| compound | space group | system | functional | computed E_g [eV] |
|---|---|---|---|---|
| trigonal ordered GaP0.5Sb0.5 | P3m1 | on the lattice of In2PSb | HSEsol | 0.00 |
| Sn3S4Se2 | - | 2D form | HSE06@PBE | 1.77 |
| tetragonal ordered CuCl0.5I0.5 | P4mm | - | GW (G0W0@PBEsol) | 1.82 |
| trigonal NiCuIn | P3m1 | at 5 GPa | revPBE | 0.00 |